Computed values

compound & case & method & remark & result \\
\hline
helium–nitrogen neutral-atom pair in isolation & lowest electronic state found, head-on collision, by centre-of-mass energy & scalar-relativistic CCSD(T) & not checked against measurements & closest-approach distance at 1000 eV 0.1142 Å; closest-approach distance at 3000 eV 0.0506 Å \\
iron–bromine neutral-atom pair in isolation & lowest electronic state found, head-on collision, by centre-of-mass energy & scalar-relativistic Hartree-Fock & not checked against measurements & closest-approach distance at 1 eV 1.836 Å; closest-approach distance at 3 eV 1.746 Å; closest-approach distance at 10 eV 1.555 Å; closest-approach distance at 30 eV 1.306 Å; closest-approach distance at 100 eV 1.029 Å; closest-approach distance at 300 eV 0.798 Å \\
an isolated pair of neutral Mn and Pb atoms & lowest electronic state found, head-on collision, by centre-of-mass energy & scalar-relativistic Hartree-Fock & not checked against measurements; lacks spin-orbit coupling, which matters here & closest-approach distance at 1 eV 2.246 Å; closest-approach distance at 3 eV 2.067 Å; closest-approach distance at 10 eV 1.782 Å; closest-approach distance at 30 eV 1.493 Å; closest-approach distance at 100 eV 1.178 Å; closest-approach distance at 300 eV 0.902 Å \\
beryllium–cobalt neutral-atom pair in isolation & lowest electronic state found, head-on collision, by centre-of-mass energy & scalar-relativistic MP2 & not checked against measurements; far from CCSD(T), as second order isn't enough & closest-approach distance at 10 eV 1.069 Å \\
phosphorus–strontium neutral-atom pair in isolation & lowest electronic state found, head-on collision, by centre-of-mass energy & scalar-relativistic PBE0 & not checked against measurements & closest-approach distance at 1 eV 1.995 Å; closest-approach distance at 3 eV 1.854 Å; closest-approach distance at 10 eV 1.605 Å; closest-approach distance at 30 eV 1.333 Å; closest-approach distance at 100 eV 1.044 Å; closest-approach distance at 300 eV 0.766 Å \\
an isolated pair of neutral Ti and Re atoms & lowest electronic state found, head-on collision, by centre-of-mass energy & scalar-relativistic MP2 & not checked against measurements; lacks spin-orbit coupling, which matters here; far from CCSD(T), as second order isn't enough & closest-approach distance at 1 eV 1.469 Å; closest-approach distance at 3 eV 1.440 Å; closest-approach distance at 10 eV 1.366 Å; closest-approach distance at 30 eV 1.236 Å \\
silver–iridium neutral-atom pair in isolation & lowest electronic state found, head-on collision, by centre-of-mass energy & scalar-relativistic MP2 & not checked against measurements & closest-approach distance at 300 eV 0.977 Å \\
an isolated pair of neutral Ca and Ti atoms & lowest electronic state found, head-on collision, by centre-of-mass energy & scalar-relativistic LDA & not checked against measurements & closest-approach distance at 1000 eV 0.4808 Å; closest-approach distance at 3000 eV 0.320 Å \\
argon–antimony neutral-atom pair in isolation & lowest electronic state found, head-on collision, by centre-of-mass energy & scalar-relativistic CCSD(T) & not checked against measurements & closest-approach distance at 1 eV 2.674 Å; closest-approach distance at 3 eV 2.198 Å; closest-approach distance at 10 eV 1.768 Å; closest-approach distance at 30 eV 1.459 Å; closest-approach distance at 100 eV 1.132 Å; closest-approach distance at 300 eV 0.844 Å \\
tellurium–barium neutral-atom pair in isolation & lowest electronic state found, head-on collision, by centre-of-mass energy & scalar-relativistic MP2 & not checked against measurements & closest-approach distance at 1000 eV 0.751 Å; closest-approach distance at 3000 eV 0.538 Å \\
an isolated pair of neutral Sc and La atoms & lowest electronic state found, head-on collision, by centre-of-mass energy & scalar-relativistic r²SCAN & not checked against measurements & closest-approach distance at 300 eV 0.862 Å; closest-approach distance at 1000 eV 0.609 Å; closest-approach distance at 3000 eV 0.4284 Å \\
an isolated pair of neutral O and Zn atoms & lowest electronic state found, head-on collision, by centre-of-mass energy & scalar-relativistic MP2 & not checked against measurements & closest-approach distance at 1 eV 1.346 Å; closest-approach distance at 3 eV 1.283 Å; closest-approach distance at 10 eV 1.159 Å; closest-approach distance at 30 eV 0.994 Å; closest-approach distance at 100 eV 0.768 Å; closest-approach distance at 300 eV 0.568 Å \\
arsenic–yttrium neutral-atom pair in isolation & lowest electronic state found, head-on collision, by centre-of-mass energy & scalar-relativistic LDA & not checked against measurements & closest-approach distance at 1000 eV 0.617 Å; closest-approach distance at 3000 eV 0.436 Å \\
germanium–silver neutral-atom pair in isolation & lowest electronic state found, head-on collision, by centre-of-mass energy & scalar-relativistic MP2 & not checked against measurements & closest-approach distance at 1 eV 1.846 Å; closest-approach distance at 3 eV 1.747 Å; closest-approach distance at 10 eV 1.569 Å; closest-approach distance at 30 eV 1.358 Å; closest-approach distance at 100 eV 1.108 Å; closest-approach distance at 300 eV 0.877 Å \\
free pair of neutral sodium atoms & lowest electronic state found, head-on collision, by centre-of-mass energy & scalar-relativistic LDA & not checked against measurements & closest-approach distance at 1 eV 1.783 Å; closest-approach distance at 3 eV 1.529 Å; closest-approach distance at 10 eV 1.249 Å; closest-approach distance at 30 eV 1.019 Å; closest-approach distance at 100 eV 0.776 Å; closest-approach distance at 300 eV 0.514 Å \\
cadmium–thallium neutral-atom pair in isolation & lowest electronic state found, head-on collision, by centre-of-mass energy & scalar-relativistic r²SCAN & not checked against measurements; lacks spin-orbit coupling, which matters here & closest-approach distance at 1 eV 2.291 Å; closest-approach distance at 3 eV 2.094 Å; closest-approach distance at 10 eV 1.830 Å; closest-approach distance at 30 eV 1.572 Å; closest-approach distance at 100 eV 1.284 Å \\
lanthanum–platinum neutral-atom pair in isolation & lowest electronic state found, head-on collision, by centre-of-mass energy & scalar-relativistic PBE0 & not checked against measurements & closest-approach distance at 300 eV 1.019 Å; closest-approach distance at 1000 eV 0.773 Å; closest-approach distance at 3000 eV 0.572 Å \\
ruthenium–tellurium neutral-atom pair in isolation & lowest electronic state found, head-on collision, by centre-of-mass energy & scalar-relativistic r²SCAN & not checked against measurements & closest-approach distance at 1 eV 1.918 Å; closest-approach distance at 3 eV 1.850 Å; closest-approach distance at 10 eV 1.695 Å; closest-approach distance at 30 eV 1.489 Å; closest-approach distance at 100 eV 1.223 Å; closest-approach distance at 300 eV 0.967 Å \\
sulfur–molybdenum neutral-atom pair in isolation & lowest electronic state found, head-on collision, by centre-of-mass energy & scalar-relativistic MP2 & not checked against measurements & closest-approach distance at 3 eV 1.593 Å; closest-approach distance at 10 eV 1.463 Å; closest-approach distance at 30 eV 1.275 Å; closest-approach distance at 100 eV 1.018 Å; closest-approach distance at 300 eV 0.785 Å; closest-approach distance at 1000 eV 0.538 Å \\
gallium–thallium neutral-atom pair in isolation & lowest electronic state found, head-on collision, by centre-of-mass energy & scalar-relativistic PBE0 & not checked against measurements & closest-approach distance at 300 eV 0.924 Å; closest-approach distance at 1000 eV 0.680 Å; closest-approach distance at 3000 eV 0.501 Å \\
calcium–krypton neutral-atom pair in isolation & lowest electronic state found, head-on collision, by centre-of-mass energy & scalar-relativistic Hartree-Fock & not checked against measurements & closest-approach distance at 1000 eV 0.547 Å; closest-approach distance at 3000 eV 0.3762 Å \\
helium–cesium neutral-atom pair in isolation & lowest electronic state found, head-on collision, by centre-of-mass energy & scalar-relativistic r²SCAN & not checked against measurements & closest-approach distance at 1000 eV 0.2941 Å; closest-approach distance at 3000 eV 0.170 Å \\
lithium–gold neutral-atom pair in isolation & lowest electronic state found, head-on collision, by centre-of-mass energy & scalar-relativistic PBE0 & not checked against measurements & closest-approach distance at 1 eV 1.543 Å; closest-approach distance at 3 eV 1.441 Å; closest-approach distance at 10 eV 1.244 Å; closest-approach distance at 30 eV 1.015 Å; closest-approach distance at 100 eV 0.757 Å; closest-approach distance at 300 eV 0.545 Å \\
boron–cobalt neutral-atom pair in isolation & lowest electronic state found, head-on collision, by centre-of-mass energy & scalar-relativistic r²SCAN & not checked against measurements; r2SCAN's free Co atom has a configuration that isn't the lowest in CCSD(T) & closest-approach distance at 1 eV 1.234 Å; closest-approach distance at 3 eV 1.170 Å; closest-approach distance at 10 eV 1.035 Å; closest-approach distance at 30 eV 0.868 Å; closest-approach distance at 100 eV 0.674 Å \\
an isolated pair of neutral Br and Rb atoms & lowest electronic state found, head-on collision, by centre-of-mass energy & scalar-relativistic PBE0 & not checked against measurements & closest-approach distance at 1000 eV 0.622 Å; closest-approach distance at 3000 eV 0.4383 Å \\
barium–hafnium neutral-atom pair in isolation & lowest electronic state found, head-on collision, by centre-of-mass energy & scalar-relativistic PBE0 & not checked against measurements & closest-approach distance at 1000 eV 0.750 Å; closest-approach distance at 3000 eV 0.554 Å \\
an isolated pair of neutral Li and Ar atoms & lowest electronic state found, head-on collision, by centre-of-mass energy & scalar-relativistic Hartree-Fock & not checked against measurements & closest-approach distance at 1 eV 1.872 Å; closest-approach distance at 3 eV 1.567 Å; closest-approach distance at 10 eV 1.260 Å; closest-approach distance at 30 eV 0.969 Å; closest-approach distance at 100 eV 0.627 Å; closest-approach distance at 300 eV 0.4138 Å \\
oxygen–calcium neutral-atom pair in isolation & lowest electronic state found, head-on collision, by centre-of-mass energy & scalar-relativistic r²SCAN & not checked against measurements & closest-approach distance at 1 eV 1.320 Å; closest-approach distance at 3 eV 1.265 Å; closest-approach distance at 10 eV 1.133 Å; closest-approach distance at 30 eV 0.952 Å; closest-approach distance at 100 eV 0.744 Å; closest-approach distance at 300 eV 0.560 Å \\
chromium–lutetium neutral-atom pair in isolation & lowest electronic state found, head-on collision, by centre-of-mass energy & scalar-relativistic ωB97M-V & not checked against measurements & closest-approach distance at 1000 eV 0.620 Å; closest-approach distance at 3000 eV 0.4476 Å \\
gallium–molybdenum neutral-atom pair in isolation & lowest electronic state found, head-on collision, by centre-of-mass energy & scalar-relativistic ωB97M-V & not checked against measurements & closest-approach distance at 1000 eV 0.613 Å; closest-approach distance at 3000 eV 0.4371 Å \\
hydrogen–chromium neutral-atom pair in isolation & lowest electronic state found, head-on collision, by centre-of-mass energy & scalar-relativistic ωB97M-V & not checked against measurements & closest-approach distance at 1 eV 1.115 Å; closest-approach distance at 3 eV 1.024 Å; closest-approach distance at 10 eV 0.845 Å; closest-approach distance at 30 eV 0.638 Å; closest-approach distance at 100 eV 0.434 Å; closest-approach distance at 300 eV 0.2818 Å \\
an isolated pair of neutral Li and Al atoms & lowest electronic state found, head-on collision, by centre-of-mass energy & scalar-relativistic ωB97M-V & not checked against measurements & closest-approach distance at 1 eV 1.808 Å; closest-approach distance at 3 eV 1.536 Å; closest-approach distance at 10 eV 1.148 Å; closest-approach distance at 30 eV 0.833 Å; closest-approach distance at 100 eV 0.577 Å; closest-approach distance at 300 eV 0.374 Å \\